First-principles data

[PBEsol] CuScSeSrTe2(110) surface (Cmcm), film thickness 7.9 Å: EA = 3.69 eV